1. trigonal S5Se3Zn8 (P3m1): WC formation enthalpy -0.8 eV atom⁻¹